TiSnS₂Se₂ (P2/m); DFT-LDA; volume: 21.4 Å³ per atom